{"formula": "R-type WSe2 homobilayer with AbA AbA stacking", "case": "under a vertical pressure of 0.5 GPa, sites lettered from the bottom, anions in capitals", "xc": "r²SCAN+rVV10", "remark": "not checked against measurements", "ΔH relative to AbA BcB [meV per unit cell]": 86.33, "van der Waals gap (distance between facing atomic planes) [Å]": 3.784}